DFT results

crystal  symmetry  system  theory  remark  nearest-neighbor Mo–C distance [Å]  spring constant for stretching between molybdenum and the closest carbon atom [eV/Å²]  molybdenum–carbon separation for the 2nd through 4th closest neighboring carbon atoms [Å]  Mo–C stretching force constant for the 2nd to 4th nearest C atoms [eV/Å²]  5th shortest Mo–C interatomic distance [Å]  bond-stretching force constant k between Mo and its 5th closest C atom [eV/Å²]
cubic carbon  Fd-3m, no. 227  Mo interstitial defect (Mo_i), electrically neutral  DFT (PBEsol)  from a small supercell, whose images affect the defect strongly  1.74  42.8  1.83  34.5  1.99  19.1